amorphous InGaZnO_x (In/Ga/Zn molar ratio 3/2/1), Ga atom (with a share of the trapped electrons; neighbours O at 1.88, 1.93 and 2.02 Å; nearest metal Zn at 2.65 Å; 1.6 Å from the defect) at an O vacancy (charge 0; the missing O was bonded to 1 In, 1 Ga and 1 Zn; nearest metals Zn at 1.6 Å, Ga at 1.6 Å, In at 2.2 Å, Ga at 3.2 Å and Ga at 3.7 Å)
functional: r²SCAN
remark: not checked against measurements; a learned potential made the glass; with the core hole its sign may differ
initial-state contribution to the Ga 1s binding energy shift from the average over Ga atoms in the defect-free film: 0.14 eV
initial-state gallium 1s core-electron binding energy minus that of the same atom without the defect: 0.29 eV

zinc-blende GaP (space group F-43m), As on Ga's site, net spin 1 μB at charge +1 and 0 μB at charge 0
functional: HISS + one-dimensional multiphonon theory with HSE06 coupling
remark: other routes probably dominate; such values missed their lab check badly, and real capture can be far faster
direct non-radiative multiphonon capture cross-section for electrons at room temperature, defect initially in charge state +1: 1.2e-23 cm²

T-phase (P42/nmc) Hf<sub>0.5</sub>Zr<sub>0.5</sub>O<sub>2</sub> (101) film with 6 layers of metal ions and vacuum on both sides, indexed on a 3.6 × 3.6 × 5.2 Å cell, Hf and Zr in alternate planes, with 2 H2O taken up on each face, doped with 1 Sr for Hf and 1 O vacancy per 45 Å² cell, dopants in the middle layers
functional: r²SCAN+rVV10
remark: not checked against measurements; sensitive to the arrangement of H
mean change on doping in the bond vectors of cation layer 1, counted from the face with the higher vacuum level before doping: 0.18 Å
mean change on doping in the bond vectors of cation layer 2, counted from the face with the higher vacuum level before doping: 0.35 Å
mean change on doping in the bond vectors of cation layer 3, counted from the face with the higher vacuum level before doping: 0.56 Å
mean change on doping in the bond vectors of cation layer 4, counted from the face with the higher vacuum level before doping: 0.43 Å
mean change on doping in the bond vectors of cation layer 5, counted from the face with the higher vacuum level before doping: 0.12 Å
mean change on doping in the bond vectors of cation layer 6, counted from the face with the higher vacuum level before doping: 0.08 Å

GaN(1-100)–SiO<sub>2</sub> interface structure, Si atom (bonded to 3 O at 1.62 to 1.65 Å and 1 Si at 2.41 Å; 1.3 Å from the defect's centre; 3.6 Å into the amorphous SiO2 from the interface) at an O vacancy (charge 0; 4.3 Å into the amorphous SiO2 from the interface) in a stack
functional: HSE06 ΔSCF
remark: atoms' shifts narrowly missed their lab check; one small model of the interface; the frozen core made Si's shifts 12% too large in test molecules
Si 2p XPS peak shift toward higher binding energy from the average position inside the amorphous SiO<sub>2</sub> before the defect is introduced: -0.78 eV